Calculated properties

At the LDA level, Gd-doped antipolar orthorhombic Pbca HfO₂ with 6.25% Gd on the cation sites and 1.56% charge-compensating O vacancies on the O sites (clamped to the polar phase's (001) plane at +2% biaxial strain, in its own lowest orientation, one quasi-random Hf30Gd2O63 cell) (remark: not checked against measurements) shows a shortest edge length of the pseudo-cubic unit cell of 4.906 Å, an intermediate axis length of the pseudocubic unit cell of 5.095 Å and a longest pseudocubic axis of 5.303 Å. At the r2SCAN+rVV10 level, Ca-doped antipolar orthorhombic Pbca ZrO₂ with 6.25% Ca on the cation sites and 3.12% charge-compensating O vacancies on the O sites (clamped to the polar phase's (001) plane at -2% biaxial strain, in its own lowest orientation, one quasi-random Zr30Ca2O62 cell) (remark: not checked against measurements) shows a shortest edge length of the pseudo-cubic unit cell of 4.989 Å, an intermediate axis length of the pseudocubic unit cell of 5.116 Å and a longest pseudocubic axis of 5.296 Å. At the PBEsol level, antipolar Pbca-ZrO₂ with 9.38% of the host cations replaced by gallium and 9.38% by vanadium (stress-free, one quasi-random Zr26Ga3V3O64 cell) (remark: not checked against measurements) shows a shortest edge length of the pseudo-cubic unit cell of 4.986 Å, an intermediate axis length of the pseudocubic unit cell of 5.054 Å and a longest pseudocubic axis of 5.212 Å. According to LDA, orthorhombic antipolar HfO₂ (space group No. 61, Pbca) containing cerium on 12.5% of its cation sites (clamped to the polar phase's (111) plane at +2% biaxial strain, in its own lowest orientation, one quasi-random Hf28Ce4O64 cell) (remark: not checked against measurements) has a shortest edge length of the pseudo-cubic unit cell of 5.068 Å, an intermediate axis length of the pseudocubic unit cell of 5.096 Å and a longest pseudocubic axis of 5.252 Å. At the LDA level, La-doped antipolar orthorhombic Pbca ZrO₂ with 6.25% La on the cation sites and 1.56% charge-compensating O vacancies on the O sites (clamped to the polar phase's (001) plane at -2% biaxial strain, in its own lowest orientation, one quasi-random Zr30La2O63 cell) (remark: not checked against measurements) shows a shortest edge length of the pseudo-cubic unit cell of 4.941 Å, an intermediate axis length of the pseudocubic unit cell of 5.134 Å and a longest pseudocubic axis of 5.247 Å. According to r2SCAN+rVV10, monoclinic (P21/c) HfO2 with Lu on 6.25% of the cation sites and compensating vacancies on 1.56% of the O sites (clamped to the polar phase's (111) plane at 0% biaxial strain, in its own lowest orientation, one quasi-random Hf30Lu2O63 cell) (remark: not checked against measurements; the monoclinic phase is strongly distorted) has a shortest edge length of the pseudo-cubic unit cell of 5.064 Å, an intermediate axis length of the pseudocubic unit cell of 5.167 Å and a longest pseudocubic axis of 5.380 Å. According to PBEsol, Mg-Ta co-doped Pbcn HfO₂ (6.25 cat.% Mg, 12.5 cat.% Ta) (stress-free, one quasi-random Hf26Ta4Mg2O64 cell) (remark: not checked against measurements) has a shortest edge length of the pseudo-cubic unit cell of 4.887 Å, an intermediate axis length of the pseudocubic unit cell of 5.170 Å and a longest pseudocubic axis of 5.675 Å. According to LDA, antipolar orthorhombic (Pbca) HfO2 with Mg on 3.12% of the cation sites and compensating vacancies on 1.56% of the O sites (clamped to the polar phase's (001) plane at +2% biaxial strain, in its own lowest orientation, one quasi-random Hf31MgO63 cell) (remark: not checked against measurements) has a shortest edge length of the pseudo-cubic unit cell of 4.874 Å, an intermediate axis length of the pseudocubic unit cell of 5.075 Å and a longest pseudocubic axis of 5.277 Å. According to r²SCAN, Sr-doped antipolar orthorhombic Pbca Hf₀.₅Zr₀.₅O₂ with 3.12% Sr on the cation sites and 1.56% charge-compensating O vacancies on the O sites (clamped to the polar phase's (001) plane at +3% biaxial strain, in its own lowest orientation, one quasi-random Zr16Hf15SrO63 cell) (remark: not checked against measurements) has a shortest edge length of the pseudo-cubic unit cell of 4.923 Å, an intermediate axis length of the pseudocubic unit cell of 5.209 Å and a longest pseudocubic axis of 5.436 Å. According to LDA, co-substituted antipolar Pbca-Hf₀.₅Zr₀.₅O₂ with Y at a cation fraction of 3.12% and H at an anion fraction of 1.56% (stress-free, one quasi-random Zr16Hf15YO63H cell) (remark: not checked against measurements) has a shortest edge length of the pseudo-cubic unit cell of 4.976 Å, an intermediate axis length of the pseudocubic unit cell of 5.027 Å and a longest pseudocubic axis of 5.197 Å. At the r2SCAN+rVV10 level, HfO₂:Sc (Pca2₁, 12.5% cation-site substitution, 3.12% of O sites vacant for charge balance) (clamped to the polar phase's (111) plane at -2% biaxial strain, in its own lowest orientation, one quasi-random Hf28Sc4O62 cell) (remark: not checked against measurements) shows a shortest edge length of the pseudo-cubic unit cell of 5.008 Å, an intermediate axis length of the pseudocubic unit cell of 5.034 Å and a longest pseudocubic axis of 5.157 Å. At the LDA level, orthorhombic antipolar HfO₂ (space group No. 61, Pbca) containing tin on 6.25% of its cation sites (clamped to the polar phase's (111) plane at -2% biaxial strain, in its own lowest orientation, one quasi-random Hf30Sn2O64 cell) (remark: not checked against measurements) shows a shortest edge length of the pseudo-cubic unit cell of 4.920 Å, an intermediate axis length of the pseudocubic unit cell of 4.969 Å and a longest pseudocubic axis of 5.140 Å.